First-principles data

Task: estimate the ωB97M-V//ωB97X-D3(BJ) result for the gas-phase dissociation Mg(OH)(OiPr)⁻ → Mg(OH) + OiPr⁻ (remark: not checked against measurements).
Answer: dissociation energy at 0 K 2.67 eV

Q: What does ωB97M-V//ωB97X-D3(BJ) give for the gas-phase reaction SnOF2⁻ → SnOF⁻ + F (remark: not checked against measurements)?
A: The dissociation energy at 0 K is 3.73 eV.

Q: What does ωB97M-V//ωB97X-D3(BJ) give for the gas-phase dissociation InEt⁺ → In + C2H5⁺ (remark: not checked against measurements)?
A: The dissociation energy at 0 K is 2.97 eV.

Q: What does ωB97M-V//ωB97X-D3(BJ) give for loss of I⁻ from gaseous SiCl2I⁻ to give SiCl2 (remark: not checked against measurements)?
A: The dissociation energy at 0 K is 1.42 eV.

Q: What does ωB97M-V//ωB97X-D3(BJ) give for the gas-phase dissociation n-C3F7⁻ → C2F5 + CF2⁻ (parent molecule: heptafluoropropyl radical) (remark: not checked against measurements)?
A: The dissociation energy at 0 K is 4.11 eV.

Q: What does ωB97M-V//ωB97X-D3(BJ) give for loss of neutral CO from FeCl2(CO)4⁻ to form FeCl2(CO)3⁻ in the gas phase (remark: not checked against measurements; far from the other functionals)?
A: The dissociation energy at 0 K is 0.10 eV.

Q: What does ωB97M-V//ωB97X-D3(BJ) give for W(CO)3(PF3)⁺ formation via neutral loss of CO from W(CO)4(PF3)⁺ in the gas phase (remark: not checked against measurements; far from the other functionals)?
A: The dissociation energy at 0 K is 1.79 eV.

Q: What does ωB97M-V//ωB97X-D3(BJ) give for the gas-phase reaction CrO(OH)⁻ → Cr(OH)⁻ + O (remark: not checked against measurements; unsure, as CCSD(T) disagrees)?
A: The dissociation energy at 0 K is 5.53 eV.

Q: What does ωB97M-V//ωB97X-D3(BJ) give for the gas-phase dissociation SnMe3(CH2Ph)⁻ → SnMe2(CH2Ph) + CH3⁻ (remark: not checked against measurements; the ion is at best metastable)?
A: The dissociation energy at 0 K is 2.45 eV.

Task: estimate the ωB97M-V//ωB97X-D3(BJ) result for loss of H⁻ from gaseous CoHCl⁻ to give CoCl (remark: not checked against measurements).
Answer: dissociation energy at 0 K 3.93 eV

Q: What does ωB97M-V//ωB97X-D3(BJ) give for the gas-phase dissociation GeCl(OMe)⁻ → Ge(OMe)⁻ + Cl (remark: not checked against measurements)?
A: The dissociation energy at 0 K is 4.47 eV.

Q: What does ωB97M-V//ωB97X-D3(BJ) give for the Bi + H⁻ dissociation channel of gas-phase BiH⁻ (remark: not checked against measurements)?
A: The dissociation energy at 0 K is 2.75 eV.

Q: What does ωB97M-V//ωB97X-D3(BJ) give for the gas-phase dissociation tBu⁺ → Me2C=CH2 + H⁺ (parent molecule: tert-butyl radical) (remark: not checked against measurements)?
A: The dissociation energy at 0 K is 8.36 eV.

Q: What does ωB97M-V//ωB97X-D3(BJ) give for the gas-phase dissociation W(O)Me⁺ → WO⁺ + CH3 (remark: not checked against measurements)?
A: The dissociation energy at 0 K is 3.17 eV.

Task: estimate the ωB97M-V//ωB97X-D3(BJ) result for loss of H⁻ from gaseous CH2OH⁻ to give HCHO (parent molecule: hydroxymethyl radical) (remark: not checked against measurements; the ion is at best metastable).
Answer: dissociation energy at 0 K 0.26 eV

Q: What does ωB97M-V//ωB97X-D3(BJ) give for the gas-phase dissociation AlH(NHtBu)⁺ → Al(NHtBu)⁺ + H (remark: not checked against measurements)?
A: The dissociation energy at 0 K is 3.45 eV.